r2SCAN with hybrid band edges predicts that a-Ti0.8Ba0.2O1.8 on top of GaN (remark: a learned potential made the glass) has a barrier height for holes going from GaN to Ti0.8Ba0.2O1.8 of 0.827 eV.
r2SCAN+rVV10 with HSE06 band edges predicts that P42/mnm RuIn3(101) on F-43m CdS(110) has a barrier height for holes going from RuIn3 to CdS of 1.82 eV and a barrier height for electrons going from CdS to RuIn3 of 0.27 eV.
r2SCAN+rVV10 predicts that IrO2(101) with a Ni(111) overlayer (remark: this method failed its lab check) has an ideal work of separation (W_sep) of 2.88 J/m^2, a work of adhesion (capped at twice the metal surface energy) of 2.88 J/m^2 and a contact angle of 80 °.
r2SCAN+rVV10 gives YGa2(10-11)/MnAl(201) a separation work of 2.31 J/m^2, a closest atomic contact across the interface of 2.50 Å and a contact potential difference Φ(YGa2) − Φ(MnAl) of -0.11 eV.
r2SCAN+rVV10 predicts that MnAl(001)/CuSbS2(001) (remark: this method failed a lab check: work of separation) has a separation work of 2.28 J/m^2.
r2SCAN+rVV10 with HSE06 band edges predicts that a Mg2Ge(110)/ScPdSb(110) heterostructure has a barrier height for holes going from Mg2Ge to ScPdSb of -0.53 eV and a barrier height for electrons going from ScPdSb to Mg2Ge of -0.51 eV.
r2SCAN+rVV10 with HSE06 band edges predicts that a film of TiGe2(001) on CsAu(110) (remark: this method failed a lab check: a barrier's change between two metals on one substrate) has an n-type SBH of -0.03 eV and a p-type SBH of 1.10 eV.
r2SCAN+rVV10 with HSE06 band edges gives Zr(10-10)/ZrSe3 monolayer (remark: the sheet didn't stay whole; this method failed a lab check: a barrier's change between two contacts, against spectra) an n-type SBH of 0.115 eV and a p-type SBH of 1.109 eV.
dielectric-dependent PBE0 predicts that a-Y0.8B0.2O1.5 on top of GaN (remark: a learned potential made the glass) has a calculated insulator bandgap Eg of 6.098 eV.
r²SCAN gives Zr2Pd on GaN(10-10) an interface energy of -0.49 J/m^2.
r2SCAN with HSE06 band edges gives TaB on BAs(001) (remark: this method failed its lab check) an n-type SBH of 1.00 eV and a p-type SBH of 0.76 eV.
r2SCAN+rVV10 predicts that Fm-3m Ag(111) on I-42d ZnGeP2(110) has a closest atomic contact across the interface of 2.45 Å and an interface dipole barrier of -0.57 eV.